Q: What does r2SCAN+rVV10 give for Ga2Te4Zn in Pc?
A: The shear modulus μ is 22 GPa and the modulus of elasticity is 55 GPa.